{"formula": "amorphous Hf90Al10 oxynitride with 33% N", "xc": "r2SCAN", "remark": "a learned potential made the glass", "static dielectric constant": 21.1}
{"formula": "Ca16.6Al15.8Si9.1O58.5 glass", "xc": "r2SCAN+rVV10", "remark": "a learned potential made the glass", "density [g/cm³]": 2.873, "Young's modulus [GPa]": 83.4, "mean coordination of the cations": 4.88, "mean bond length [Å]": 2.052, "formation energy [eV/atom]": -3.25}
{"formula": "Zr16.3Hf14.3Ge2.7O66.7 glass", "xc": "r2SCAN", "remark": "a learned potential made the glass", "static dielectric constant": 20.1}
{"formula": "As2S3 glass", "xc": "r2SCAN with HSE06's shift", "remark": "a learned potential made the glass; this method failed a lab check: Tauc gap, between like materials", "calculated Tauc gap [eV]": 2.00}
{"formula": "amorphous Ge40Te34Se26", "xc": "r2SCAN with HSE06's shift", "remark": "a learned potential made the glass", "refractive index at 1550 nm": 3.741}
{"formula": "amorphous Ta70Sc15Zr15 oxide", "xc": "r2SCAN with HSE06's shift", "remark": "a learned potential made the glass", "calculated Tauc gap [eV]": 4.77, "refractive index at 633 nm": 2.132}
{"formula": "Ti21.1La10.7Ta2.8O65.3 glass", "xc": "r2SCAN", "remark": "a learned potential made the glass", "static dielectric constant": 26.9}
{"formula": "Al21.8Zr15.2O63 glass", "xc": "r2SCAN+rVV10", "remark": "a learned potential made the glass", "density [g/cm³]": 4.308, "Young's modulus [GPa]": 155, "mean coordination of the cations": 5.45, "mean bond length [Å]": 1.971, "formation energy [eV/atom]": -3.40}
{"formula": "Si16.9Ge10.7Al4.8La2.1O65.5 glass", "xc": "r2SCAN+rVV10", "remark": "a learned potential made the glass", "density [g/cm³]": 3.165, "Young's modulus [GPa]": 62.9, "mean coordination of the cations": 4.22, "mean bond length [Å]": 1.781, "formation energy [eV/atom]": -2.64}
{"formula": "La15Al12.7Ti7.3Y3.5O61.5 glass", "xc": "r2SCAN", "remark": "a learned potential made the glass", "static dielectric constant": 19.1}
{"formula": "Al21.8Hf10.4Zr4.8O63 glass", "xc": "r2SCAN", "remark": "a learned potential made the glass", "static dielectric constant": 14.5}
{"formula": "amorphous Si74N26 at 2.689 g/cm³", "xc": "r2SCAN+rVV10", "remark": "a learned potential made the glass", "Young's modulus [GPa]": 148, "mean coordination": 3.77, "mean bond length [Å]": 2.097, "formation energy [eV/atom]": -0.266, "pressure [GPa]": 2.8}